Relaxed structures from a DFT study of these cases:
- interstitial S in MoSi2 (I4/mmm)
- a neutral Mo vacancy in MoSi2 (I4/mmm)
- S trapped at a vacancy of Mo in MoSi2 (I4/mmm)
- a neutral Si vacancy in MoSi2 (I4/mmm)
- S trapped at a vacancy of Si in MoSi2 (I4/mmm)
- S migration by the interstitial mechanism in MoSi2 (I4/mmm)

They can include metastable forms, forms that only their symmetry keeps from distorting, and reference structures, such as a clean host or a free molecule. Many lattices were held, and may come from another functional. Learned potentials proposed many of the starting structures, and made any amorphous part.

A supercell (64 Mo, 1 S and 128 Si atoms), relaxed in r2SCAN:
193
Lattice="12.8122 0 -7.8202 0 -12.8122 -7.8202 -12.8122 0 -7.8202" pbc="T T T"
Mo 0 -12.8 -23.449
Si 0 -9.63 -20.836
Mo -1.6 -11.213 -19.542
Mo 1.6 -11.213 -19.542
Mo -1.609 -8.015 -19.547
Mo 1.609 -8.015 -19.547
Si -6.407 -12.809 -18.263
Si -3.21 -12.81 -18.265
Si 3.21 -12.81 -18.265
Si 6.407 -12.809 -18.263
Si -3.208 -9.619 -18.259
Si 0 -9.616 -18.256
Si 3.207 -9.619 -18.259
Si 0 -6.428 -18.255
Si -8.002 -11.205 -16.925
Si -4.828 -11.191 -16.94
Si -1.596 -11.212 -16.927
Si 1.596 -11.212 -16.927
Si 4.828 -11.191 -16.94
Si 8.002 -11.205 -16.925
Si -4.808 -8.007 -16.928
Si -1.605 -8.01 -16.926
Si 1.605 -8.01 -16.926
Si 4.808 -8.007 -16.928
Si -1.602 -4.798 -16.931
Si 1.602 -4.798 -16.931
Mo -3.236 -12.785 -15.656
Mo 3.236 -12.785 -15.656
Mo 0 -6.399 -15.65
Mo 0 -3.194 -15.651
Mo -9.605 -12.806 -15.633
Mo -6.409 -12.808 -15.641
Mo 6.409 -12.808 -15.641
Mo 9.605 -12.806 -15.633
Mo -9.602 -9.61 -15.638
Mo -6.406 -9.606 -15.64
Mo -3.21 -9.604 -15.643
Mo 0 -9.606 -15.637
Mo 3.21 -9.604 -15.643
Mo 6.406 -9.606 -15.64
Mo 9.602 -9.61 -15.638
Mo -6.399 -6.407 -15.642
Mo -3.201 -6.403 -15.643
Mo 3.201 -6.403 -15.643
Mo 6.399 -6.408 -15.642
Si -4.825 -11.195 -14.352
Si -1.65 -11.164 -14.366
Si 1.65 -11.164 -14.366
Si 4.825 -11.195 -14.352
Si -7.995 -8.016 -14.353
Si -4.806 -8.002 -14.353
Si -1.607 -7.995 -14.356
Si 1.607 -7.995 -14.356
Si 4.806 -8.002 -14.353
Si 7.995 -8.016 -14.353
Si -4.801 -4.805 -14.353
Si -1.601 -4.8 -14.353
Si 1.601 -4.8 -14.353
Si 4.801 -4.805 -14.353
Si -11.208 -11.214 -14.346
Si -8.008 -11.209 -14.349
Si 8.008 -11.209 -14.349
Si 11.208 -11.214 -14.346
Si -1.601 -1.599 -14.345
Si 1.601 -1.599 -14.345
Si -6.416 -12.806 -13.016
Si -3.25 -12.757 -12.992
Si 3.25 -12.757 -12.992
Si 6.416 -12.806 -13.016
Si 0 -12.436 -12.983
Si -9.602 -9.622 -13.016
Si -6.409 -9.606 -13.019
Si -3.218 -9.585 -13.017
Si 0 -9.559 -13.015
Si 3.218 -9.585 -13.017
Si 6.409 -9.606 -13.019
Si 9.602 -9.622 -13.016
Si -9.587 -6.437 -13.015
Si -6.404 -6.409 -13.02
Si -3.206 -6.4 -13.022
Si 0 -6.398 -13.023
Si 3.206 -6.399 -13.022
Si 6.404 -6.409 -13.02
Si 9.587 -6.437 -13.015
Si -6.398 -3.205 -13.016
Si -3.202 -3.201 -13.019
Si 0 -3.2 -13.019
Si 3.202 -3.201 -13.019
Si 6.398 -3.205 -13.016
Si -3.203 -0.002 -13.014
Si 0 -0.002 -13.011
Si 3.203 -0.002 -13.014
Mo -8.006 -11.21 -11.73
Mo -4.814 -11.197 -11.726
Mo -1.626 -11.165 -11.712
Mo 1.626 -11.165 -11.712
Mo 4.814 -11.197 -11.726
Mo 8.006 -11.21 -11.73
Mo -8.008 -8.011 -11.73
Mo -4.812 -8.003 -11.734
Mo -1.606 -7.999 -11.732
Mo 1.605 -7.998 -11.732
Mo 4.812 -8.003 -11.734
Mo 8.008 -8.011 -11.73
Mo -8.017 -4.813 -11.728
Mo -4.812 -4.804 -11.734
Mo -1.602 -4.804 -11.729
Mo 1.602 -4.804 -11.729
Mo 4.812 -4.804 -11.734
Mo 8.017 -4.813 -11.728
Mo -7.998 -1.599 -11.731
Mo -4.804 -1.602 -11.729
Mo -1.601 -1.603 -11.716
Mo 1.601 -1.603 -11.716
Mo 4.804 -1.602 -11.729
Mo 7.998 -1.599 -11.731
Si -3.213 -6.408 -10.452
Si 0 -6.415 -10.452
Si 3.213 -6.408 -10.452
Si -3.22 -12.788 -10.424
Si 0 -12.78 -10.408
Si 3.22 -12.788 -10.424
Si -6.41 -9.603 -10.443
Si -3.225 -9.585 -10.432
Si 0 -9.584 -10.43
Si 3.225 -9.585 -10.432
Si 6.41 -9.603 -10.443
Si -9.591 -6.432 -10.43
Si -6.411 -6.411 -10.444
Si 6.411 -6.411 -10.444
Si 9.591 -6.433 -10.43
Si -9.606 -3.192 -10.431
Si -6.411 -3.204 -10.445
Si -3.214 -3.207 -10.448
Si 0 -3.215 -10.441
Si 3.214 -3.207 -10.448
Si 6.411 -3.204 -10.445
Si 9.606 -3.192 -10.431
Si 0 0 -10.428
Si -1.609 -11.198 -9.096
Si 1.609 -11.198 -9.096
Si -4.823 -8.014 -9.115
Si -1.611 -8.018 -9.116
Si 1.611 -8.018 -9.116
Si 4.823 -8.014 -9.115
Si -8.012 -4.803 -9.108
Si -4.834 -4.823 -9.124
Si -1.612 -4.825 -9.132
Si 1.612 -4.825 -9.132
Si 4.834 -4.823 -9.124
Si 8.012 -4.803 -9.108
Si -11.202 -1.587 -9.092
Si -8.008 -1.598 -9.105
Si -4.83 -1.599 -9.121
Si -1.594 -1.609 -9.111
Si 1.594 -1.609 -9.111
Si 4.83 -1.599 -9.121
Si 8.008 -1.598 -9.105
Si 11.202 -1.587 -9.092
Mo 0 -9.607 -7.817
Mo -3.23 -6.432 -7.843
Mo 0 -6.425 -7.827
Mo 3.23 -6.432 -7.843
Mo 0 -3.256 -7.802
Mo -9.609 -3.204 -7.819
Mo -6.407 -3.205 -7.821
Mo -3.225 -3.24 -7.828
Mo 3.225 -3.24 -7.828
Mo 6.407 -3.205 -7.821
Mo 9.609 -3.204 -7.819
Mo 0 0 -7.765
Si -1.715 -4.924 -6.601
Si 1.715 -4.924 -6.6
Si -1.964 -1.567 -6.589
Si 1.965 -1.567 -6.589
Si -1.627 -8.04 -6.545
Si 1.627 -8.04 -6.545
Si -4.829 -4.818 -6.534
Si 4.829 -4.818 -6.534
Si -8.013 -1.6 -6.531
Si -4.854 -1.599 -6.53
Si 4.854 -1.599 -6.53
Si 8.013 -1.6 -6.531
Si 0 -1.84 -5.627
S 0 -3.884 -5.367
Si 0 -6.574 -5.22
Si -3.242 -3.231 -5.176
Si 3.242 -3.231 -5.176
Mo -1.598 -4.811 -3.935
Mo 1.598 -4.811 -3.935
Mo -1.666 -1.532 -3.869
Mo 1.665 -1.532 -3.869
Si 0 -3.148 -2.613

A supercell (64 Mo, 1 S and 128 Si atoms), relaxed in r2SCAN:
193
Lattice="12.8122 0 -7.8202 0 -12.8122 -7.8202 -12.8122 0 -7.8202" pbc="T T T"
Si 3.219 -12.798 -20.827
Si -0.002 -9.615 -20.842
Mo -1.601 -11.212 -19.552
Mo 1.603 -11.206 -19.55
Si -6.407 -12.805 -18.255
Si 3.205 -12.805 -18.255
Si 6.387 -12.804 -18.266
Si -3.206 -9.614 -18.267
Si 0.004 -9.614 -18.267
Si 3.204 -9.611 -18.263
Si 0.092 -6.442 -18.311
Si -1.601 -5.221 -17.127
Si -8.003 -11.204 -16.93
Si -4.804 -11.209 -16.93
Si -1.601 -11.208 -16.931
Si 1.601 -11.209 -16.93
Si 4.8 -11.204 -16.93
Si 7.996 -11.204 -16.926
Si -4.817 -8.015 -16.926
Si -1.601 -8.03 -16.929
Si 1.614 -8.015 -16.926
Si 4.809 -8.015 -16.93
Si 1.648 -4.818 -16.933
S -1.602 -3.204 -16.489
Mo -9.599 -12.796 -15.638
Mo -6.408 -12.804 -15.643
Mo -3.202 -12.803 -15.642
Mo 0 -12.803 -15.642
Mo 3.205 -12.804 -15.643
Mo 6.396 -12.796 -15.638
Mo -6.407 -9.61 -15.642
Mo -3.204 -9.6 -15.643
Mo 0.001 -9.6 -15.643
Mo 3.204 -9.61 -15.642
Mo 6.405 -9.609 -15.642
Mo 9.608 -9.619 -15.643
Mo -6.417 -6.423 -15.638
Mo -3.218 -6.399 -15.645
Mo 0.015 -6.399 -15.645
Mo 3.214 -6.423 -15.638
Mo 6.405 -6.415 -15.643
Mo 0.327 -3.203 -15.472
Si -8.004 -11.204 -14.354
Si -4.806 -11.207 -14.357
Si -1.601 -11.202 -14.357
Si 1.604 -11.207 -14.357
Si 4.801 -11.204 -14.354
Si 11.211 -11.224 -14.351
Si -8.011 -8.015 -14.354
Si -1.602 -7.995 -14.351
Si 4.808 -8.015 -14.354
Si 8.006 -8.012 -14.357
Si 4.81 -4.811 -14.352
Si -11.199 -11.202 -14.347
Si 7.996 -11.202 -14.347
Si -4.816 -8.017 -14.347
Si 1.613 -8.017 -14.347
Si -4.88 -4.85 -14.291
Si -1.602 -4.757 -14.325
Si 1.676 -4.85 -14.291
Si -1.602 -1.649 -14.325
Si 1.677 -1.556 -14.291
Si -6.42 -12.801 -13.03
Si -3.205 -12.804 -13.039
Si 0.002 -12.804 -13.039
Si 3.217 -12.801 -13.03
Si 6.391 -12.798 -13.007
Si -9.603 -9.614 -13.022
Si -6.412 -9.605 -13.022
Si -3.201 -9.604 -13.022
Si -0.002 -9.604 -13.022
Si 3.209 -9.605 -13.022
Si 6.401 -9.614 -13.022
Si 9.612 -9.615 -13.022
Si -9.595 -6.418 -13.03
Si -6.422 -6.421 -13.007
Si -3.207 -6.399 -13.007
Si 0.004 -6.399 -13.007
Si 3.219 -6.421 -13.007
Si 6.393 -6.418 -13.03
Si 9.607 -6.414 -13.039
Si -6.422 -3.203 -13.001
Si -3.234 -3.203 -12.986
Si 0.032 -3.203 -12.986
Si 3.219 -3.203 -13.001
Si 6.384 -3.203 -13.031
Si -3.207 -0.008 -13.007
Si 0.004 -0.008 -13.007
Mo 7.977 -4.823 -11.76
Mo -8.007 -11.203 -11.729
Mo -4.816 -11.2 -11.742
Mo -1.601 -11.207 -11.734
Mo 1.613 -11.2 -11.742
Mo 4.804 -11.203 -11.729
Mo 8.007 -11.206 -11.73
Mo -11.199 -8.019 -11.742
Mo -8.008 -8.016 -11.729
Mo -4.805 -8.013 -11.73
Mo -1.601 -8.007 -11.732
Mo 1.602 -8.013 -11.73
Mo 4.805 -8.016 -11.729
Mo 7.997 -8.019 -11.742
Mo 11.211 -8.012 -11.734
Mo -8.008 -4.814 -11.729
Mo -4.826 -4.822 -11.704
Mo -1.601 -4.807 -11.713
Mo 1.623 -4.822 -11.704
Mo 4.805 -4.814 -11.729
Mo -4.826 -1.585 -11.704
Mo -1.601 -1.599 -11.713
Mo 1.623 -1.585 -11.704
Mo 4.805 -1.592 -11.729
Si -3.295 -12.777 -10.491
Si 0.092 -12.777 -10.491
Si 9.517 -6.442 -10.491
Si 9.455 -3.203 -10.54
Si 3.222 -12.804 -10.446
Si -6.407 -9.607 -10.443
Si -3.207 -9.605 -10.447
Si 0.004 -9.605 -10.447
Si 3.204 -9.607 -10.443
Si 6.405 -9.611 -10.443
Si -9.59 -6.415 -10.445
Si -6.407 -6.414 -10.435
Si -3.203 -6.404 -10.438
Si 0 -6.404 -10.437
Si 3.205 -6.414 -10.435
Si 6.387 -6.415 -10.446
Si -9.584 -3.203 -10.445
Si -6.408 -3.203 -10.434
Si -3.212 -3.203 -10.434
Si 0.009 -3.203 -10.434
Si 3.205 -3.203 -10.435
Si 6.381 -3.203 -10.444
Si -3.203 -0.003 -10.438
Si 0 -0.002 -10.438
Si 11.211 -1.185 -9.306
Si -1.602 -11.189 -9.109
Si 1.614 -11.204 -9.105
Si -4.804 -8.01 -9.11
Si -1.601 -8.011 -9.111
Si 1.601 -8.01 -9.11
Si 4.8 -8.015 -9.11
Si -7.997 -4.807 -9.109
Si -4.806 -4.807 -9.104
Si -1.601 -4.807 -9.109
Si 1.603 -4.807 -9.104
Si 4.794 -4.806 -9.109
Si 7.962 -4.818 -9.113
Si -11.165 -1.589 -9.113
Si -7.997 -1.6 -9.109
Si -4.806 -1.6 -9.104
Si -1.601 -1.599 -9.109
Si 1.603 -1.6 -9.104
Si 4.794 -1.6 -9.109
Si 7.962 -1.589 -9.113
Mo 0.001 -9.619 -7.823
Mo 3.204 -9.609 -7.822
Mo -3.202 -6.416 -7.821
Mo 0 -6.416 -7.821
Mo 3.205 -6.415 -7.822
Mo -9.547 -3.203 -7.829
Mo -6.397 -3.203 -7.819
Mo -3.205 -3.203 -7.82
Mo 0.002 -3.203 -7.82
Mo 3.195 -3.203 -7.819
Mo 6.344 -3.203 -7.829
Mo -12.797 -0.008 -7.825
Mo 9.594 -0.008 -7.825
Mo 9.282 -3.203 -7.652
Si -1.601 -8.017 -6.537
Si 1.604 -8.012 -6.537
Si -4.811 -4.81 -6.541
Si -1.601 -4.811 -6.544
Si 1.608 -4.81 -6.541
Si 4.8 -4.811 -6.532
Si -8.002 -1.595 -6.532
Si -4.81 -1.597 -6.541
Si -1.601 -1.595 -6.544
Si 1.608 -1.597 -6.541
Si 4.8 -1.595 -6.532
Si 7.933 -1.556 -6.47
Si 0.002 -6.414 -5.219
Si -3.196 -3.203 -5.226
Si -0.007 -3.203 -5.226
Si 3.226 -3.203 -5.211
Mo -1.601 -4.825 -3.931
Mo 1.632 -4.823 -3.939
Mo -4.835 -1.583 -3.939
Mo -1.601 -1.581 -3.931
Mo 1.632 -1.583 -3.939
Mo 4.804 -1.592 -3.909
Si 0.155 -3.203 -2.72

A supercell (63 Mo, 1 S and 128 Si atoms), relaxed in r2SCAN:
192
Lattice="12.8122 0 -7.8202 0 -12.8122 -7.8202 -12.8122 0 -7.8202" pbc="T T T"
Si 0 -9.622 -20.859
Mo -1.611 -11.201 -19.523
Mo 1.611 -11.201 -19.523
Si -3.21 -9.603 -18.256
Si 0 -9.604 -18.256
Si 3.209 -9.603 -18.256
Si 0 -6.405 -18.265
Si -8.001 -11.201 -16.939
Si -4.807 -11.21 -16.928
Si -1.613 -11.199 -16.913
Si 1.613 -11.2 -16.913
Si 4.806 -11.21 -16.928
Si 8 -11.201 -16.939
Si -4.807 -8.006 -16.928
Si -1.602 -8.006 -16.928
Si 1.602 -8.006 -16.928
Si 4.806 -8.006 -16.928
Si -1.611 -4.812 -16.939
Si 1.611 -4.812 -16.939
Mo 0 -3.248 -15.656
Mo -6.402 -9.608 -15.643
Mo -3.205 -9.608 -15.638
Mo 0 -9.609 -15.633
Mo 3.204 -9.608 -15.638
Mo 6.402 -9.608 -15.643
Mo -3.205 -6.411 -15.643
Mo 0 -6.402 -15.645
Mo 3.205 -6.411 -15.643
S -0.002 -0.003 -14.787
Si -11.153 -11.153 -14.37
Si -8.002 -11.206 -14.352
Si -4.806 -11.209 -14.352
Si 4.806 -11.21 -14.352
Si 8.002 -11.206 -14.352
Si 11.154 -11.154 -14.37
Si -8.004 -8.004 -14.357
Si -4.806 -8.007 -14.352
Si -1.603 -8.006 -14.352
Si 1.603 -8.006 -14.352
Si 4.806 -8.007 -14.352
Si 8.004 -8.004 -14.357
Si -4.808 -4.808 -14.357
Si -1.607 -4.811 -14.352
Si 1.607 -4.811 -14.352
Si 4.808 -4.808 -14.357
Si -1.659 -1.659 -14.369
Si 1.659 -1.659 -14.37
Si -1.604 -11.209 -14.341
Si 1.603 -11.209 -14.341
Si -9.598 -9.598 -13.015
Si -6.405 -9.608 -13.021
Si -3.204 -9.608 -13.016
Si 0 -9.604 -13.015
Si 3.204 -9.608 -13.016
Si 6.405 -9.608 -13.02
Si 9.597 -9.598 -13.015
Si -9.608 -6.405 -13.021
Si -6.406 -6.406 -13.019
Si -3.204 -6.408 -13.021
Si 0 -6.404 -13.02
Si 3.204 -6.408 -13.021
Si 6.406 -6.406 -13.019
Si 9.608 -6.405 -13.021
Si -6.408 -3.204 -13.021
Si -3.215 -3.215 -13.015
Si 0 -3.191 -13.039
Si 3.214 -3.215 -13.015
Si 6.407 -3.204 -13.021
Si -3.191 0 -13.039
Si 3.191 0 -13.039
Si 0 0 -12.711
Mo -8.011 -11.21 -11.732
Mo -4.81 -11.208 -11.737
Mo -1.602 -11.21 -11.724
Mo 1.602 -11.21 -11.724
Mo 4.81 -11.208 -11.737
Mo 8.01 -11.21 -11.732
Mo -11.21 -8.011 -11.732
Mo -8.006 -8.006 -11.732
Mo -4.806 -8.007 -11.731
Mo -1.605 -8.002 -11.737
Mo 1.605 -8.002 -11.737
Mo 4.805 -8.007 -11.731
Mo 8.006 -8.006 -11.732
Mo 11.21 -8.011 -11.731
Mo -8.007 -4.806 -11.731
Mo -4.806 -4.806 -11.732
Mo -1.603 -4.802 -11.732
Mo 1.602 -4.802 -11.732
Mo 4.806 -4.806 -11.732
Mo 8.007 -4.806 -11.731
Mo -4.802 -1.603 -11.732
Mo -1.612 -1.612 -11.703
Mo 1.611 -1.611 -11.703
Mo 4.802 -1.603 -11.732
Si -6.408 -9.608 -10.445
Si -3.193 -9.62 -10.437
Si 0 -9.6 -10.439
Si 3.192 -9.62 -10.437
Si 6.408 -9.608 -10.445
Si -9.608 -6.408 -10.445
Si -6.406 -6.406 -10.444
Si -3.205 -6.404 -10.445
Si 0 -6.407 -10.445
Si 3.204 -6.404 -10.445
Si 6.406 -6.406 -10.444
Si 9.608 -6.408 -10.445
Si -9.62 -3.193 -10.437
Si -6.404 -3.205 -10.445
Si -3.21 -3.21 -10.436
Si 0 -3.209 -10.435
Si 3.21 -3.21 -10.436
Si 6.404 -3.205 -10.445
Si 9.62 -3.193 -10.437
Si -6.407 0 -10.445
Si -3.209 0 -10.435
Si 3.208 0 -10.435
Si 6.407 0 -10.445
Si 0 0 -10.328
Si -1.569 -11.243 -9.092
Si 1.569 -11.243 -9.091
Si -4.81 -8.003 -9.112
Si -1.611 -8.001 -9.119
Si 1.611 -8.001 -9.119
Si 4.809 -8.003 -9.112
Si -8.003 -4.81 -9.112
Si -4.807 -4.807 -9.108
Si -1.602 -4.807 -9.107
Si 1.602 -4.807 -9.107
Si 4.807 -4.807 -9.108
Si 8.003 -4.809 -9.112
Si -11.243 -1.569 -9.092
Si -8.001 -1.611 -9.119
Si -4.807 -1.602 -9.107
Si -1.613 -1.613 -9.093
Si 1.613 -1.613 -9.093
Si 4.806 -1.602 -9.107
Si 8 -1.611 -9.119
Si 11.242 -1.57 -9.093
Mo -3.22 -9.593 -7.826
Mo 0 -9.565 -7.836
Mo 3.22 -9.593 -7.826
Mo -6.406 -6.406 -7.821
Mo -3.205 -6.402 -7.822
Mo 0 -6.41 -7.825
Mo 3.205 -6.402 -7.822
Mo 6.406 -6.406 -7.821
Mo -9.593 -3.22 -7.826
Mo -6.402 -3.205 -7.822
Mo -3.205 -3.205 -7.818
Mo 0 -3.204 -7.812
Mo 3.204 -3.205 -7.818
Mo 6.402 -3.205 -7.822
Mo 9.592 -3.22 -7.827
Mo -9.565 0 -7.836
Mo -6.41 0 -7.825
Mo -3.204 0 -7.812
Mo 0 0 -7.796
Mo 3.204 0 -7.813
Mo 6.41 0 -7.825
Mo 9.564 0 -7.836
Si -1.607 -8.002 -6.532
Si 1.607 -8.002 -6.532
Si -4.806 -4.806 -6.532
Si -1.603 -4.806 -6.532
Si 1.603 -4.806 -6.532
Si 4.806 -4.806 -6.532
Si -8.002 -1.607 -6.532
Si -4.806 -1.603 -6.532
Si -1.604 -1.604 -6.521
Si 1.603 -1.604 -6.521
Si 4.806 -1.603 -6.532
Si 8.002 -1.607 -6.532
Si 0 -6.409 -5.2
Si -3.204 -3.204 -5.196
Si 0 -3.208 -5.195
Si 3.204 -3.204 -5.195
Si -6.409 0 -5.2
Si -3.208 0 -5.195
Si 0 0 -5.173
Si 3.208 0 -5.195
Si 6.408 0 -5.2
Mo -1.605 -4.81 -3.917
Mo 1.604 -4.81 -3.917
Mo -4.81 -1.605 -3.917
Mo -1.602 -1.602 -3.904
Mo 1.602 -1.602 -3.904
Mo 4.81 -1.605 -3.917
Si 0 -3.213 -2.619
Si -3.213 0 -2.619
Si 0 0 -2.589
Si 3.212 0 -2.619

A supercell (63 Mo, 1 S and 128 Si atoms), relaxed in r2SCAN:
192
Lattice="12.8122 0 -7.8202 0 -12.8122 -7.8202 -12.8122 0 -7.8202" pbc="T T T"
Si 0.013 -9.59 -20.844
Mo 1.589 -11.219 -19.575
Mo -4.809 -11.208 -19.544
Mo -1.625 -11.187 -19.524
Mo 4.804 -11.211 -19.549
Si -0.004 -9.599 -18.256
Si 3.207 -9.608 -18.263
Si 0.004 -6.407 -18.266
Si -3.215 -9.595 -18.243
Si -8.011 -11.2 -16.936
Si -4.815 -11.208 -16.922
Si -1.614 -11.201 -16.913
Si 1.608 -11.205 -16.929
Si 4.811 -11.21 -16.929
Si 8.031 -11.212 -16.926
Si -4.812 -8.003 -16.925
Si -1.603 -8.005 -16.925
Si 1.606 -8.007 -16.928
Si 4.806 -8.011 -16.929
Si -1.606 -4.821 -16.941
Si 1.615 -4.815 -16.938
Mo 0.013 -3.246 -15.651
Mo -6.404 -9.607 -15.64
Mo -3.207 -9.605 -15.638
Mo 0.002 -9.609 -15.641
Mo 3.206 -9.614 -15.644
Mo 6.411 -9.613 -15.64
Mo -3.206 -6.405 -15.641
Mo 0.003 -6.402 -15.643
Mo 3.207 -6.413 -15.643
Mo 6.405 -6.409 -15.641
Mo -3.205 -3.21 -15.638
S -0.602 0 -14.986
Si -8.003 -11.199 -14.351
Si -1.604 -11.209 -14.351
Si 1.605 -11.21 -14.35
Si 4.807 -11.21 -14.355
Si -11.128 -11.139 -14.387
Si -8.005 -8.005 -14.355
Si -4.809 -8.007 -14.351
Si -1.601 -8.006 -14.355
Si 1.608 -8.009 -14.355
Si 4.806 -8.011 -14.354
Si 7.996 -7.996 -14.356
Si -4.816 -4.817 -14.356
Si 1.619 -4.819 -14.35
Si 4.807 -4.807 -14.355
Si 1.684 -1.673 -14.387
Si -4.809 -11.209 -14.35
Si 8.001 -11.199 -14.345
Si 11.151 -11.008 -14.265
Si -1.603 -4.827 -14.35
Si -1.662 -1.805 -14.265
Si -9.597 -9.601 -13.019
Si -6.403 -9.609 -13.017
Si -3.204 -9.606 -13.023
Si 0.004 -9.601 -13.026
Si 3.204 -9.611 -13.019
Si 6.398 -9.607 -13.017
Si 9.562 -9.568 -12.984
Si -9.602 -6.403 -13.02
Si -6.411 -6.408 -13.018
Si -3.207 -6.412 -13.019
Si 0.004 -6.409 -13.019
Si 3.211 -6.41 -13.02
Si 6.401 -6.405 -13.018
Si 9.605 -6.401 -13.019
Si -6.415 -3.205 -13.017
Si -3.25 -3.245 -12.984
Si 0.013 -3.222 -13.024
Si 3.215 -3.212 -13.019
Si 6.41 -3.204 -13.017
Si -3.229 0 -12.99
Si 3.202 0 -13.032
Si -0.05 0 -12.814
Mo 1.589 -1.593 -11.754
Mo -4.802 -11.211 -11.729
Mo -1.598 -11.203 -11.735
Mo 1.601 -11.21 -11.731
Mo 4.805 -11.21 -11.734
Mo -11.207 -8.01 -11.729
Mo -8.005 -8.01 -11.73
Mo -4.805 -8.008 -11.73
Mo -1.603 -8.002 -11.739
Mo 1.607 -8.002 -11.738
Mo 4.805 -8.008 -11.731
Mo 8.001 -8.002 -11.726
Mo 11.207 -8.004 -11.727
Mo -8.008 -4.805 -11.731
Mo -4.812 -4.811 -11.726
Mo -1.605 -4.809 -11.727
Mo 1.605 -4.803 -11.729
Mo 4.807 -4.803 -11.73
Mo 8.007 -4.805 -11.73
Mo -4.809 -1.604 -11.724
Mo -1.625 -1.626 -11.704
Mo 4.804 -1.602 -11.729
Si -3.206 -9.601 -10.453
Si 0.021 -9.588 -10.453
Si 9.606 -3.212 -10.453
Si -6.404 -9.614 -10.442
Si 3.189 -9.624 -10.437
Si 6.399 -9.605 -10.439
Si -9.605 -6.408 -10.444
Si -6.411 -6.412 -10.441
Si -3.206 -6.406 -10.442
Si 0.004 -6.406 -10.446
Si 3.208 -6.405 -10.444
Si 6.401 -6.401 -10.441
Si 9.606 -6.406 -10.442
Si -9.623 -3.189 -10.437
Si -6.413 -3.208 -10.439
Si -3.215 -3.217 -10.422
Si -0.004 -3.214 -10.436
Si 3.207 -3.205 -10.443
Si 6.409 -3.199 -10.442
Si -6.416 0 -10.438
Si -3.217 0 -10.422
Si -0.018 0 -10.375
Si 3.208 0 -10.448
Si 6.412 0 -10.443
Si -1.595 -11.124 -9.167
Si 11.218 -1.689 -9.167
Si 1.545 -11.255 -9.071
Si -4.813 -8.001 -9.11
Si -1.606 -7.992 -9.121
Si 1.615 -7.998 -9.117
Si 4.811 -7.999 -9.114
Si -8.001 -4.814 -9.114
Si -4.812 -4.809 -9.105
Si -1.603 -4.808 -9.105
Si 1.606 -4.806 -9.108
Si 4.806 -4.802 -9.109
Si 7.999 -4.812 -9.11
Si -11.267 -1.558 -9.071
Si -8.011 -1.613 -9.116
Si -4.815 -1.605 -9.101
Si -1.614 -1.612 -9.093
Si 1.608 -1.608 -9.109
Si 4.811 -1.602 -9.109
Si 8.031 -1.601 -9.106
Mo -3.205 -9.603 -7.818
Mo 0.013 -9.567 -7.83
Mo 3.223 -9.589 -7.825
Mo -3.206 -6.408 -7.82
Mo 0.003 -6.411 -7.823
Mo 3.207 -6.4 -7.823
Mo 6.405 -6.404 -7.82
Mo -9.589 -3.224 -7.825
Mo -6.404 -3.205 -7.82
Mo -3.207 -3.207 -7.818
Mo 0.002 -3.204 -7.82
Mo 3.206 -3.199 -7.824
Mo 6.411 -3.2 -7.82
Mo -9.61 0 -7.822
Mo -6.427 0 -7.818
Mo -3.213 0 -7.814
Mo 0.002 0 -7.813
Mo 3.21 0 -7.825
Mo 6.438 0 -7.818
Mo 9.679 0 -7.808
Si -1.603 -7.986 -6.529
Si 1.619 -7.994 -6.53
Si -4.809 -4.805 -6.531
Si -1.601 -4.807 -6.535
Si 1.608 -4.804 -6.535
Si 4.806 -4.802 -6.534
Si -8.003 -1.613 -6.53
Si -4.809 -1.603 -6.529
Si -1.604 -1.604 -6.531
Si 1.605 -1.603 -6.53
Si 4.807 -1.603 -6.535
Si 8.001 -1.613 -6.524
Si 0.004 -6.404 -5.199
Si -3.204 -3.207 -5.202
Si 0.004 -3.212 -5.206
Si 3.204 -3.202 -5.199
Si -6.407 0 -5.196
Si -3.205 0 -5.2
Si 0.005 0 -5.187
Si 3.207 0 -5.201
Si 6.404 0 -5.195
Mo -1.603 -4.811 -3.918
Mo 1.607 -4.81 -3.918
Mo -4.802 -1.602 -3.908
Mo -1.598 -1.61 -3.915
Mo 1.601 -1.602 -3.911
Mo 4.805 -1.602 -3.914
Si 0.021 -3.225 -2.633
Si -3.182 0 -2.623
Si 0.003 0 -2.614
Si 3.201 0 -2.619
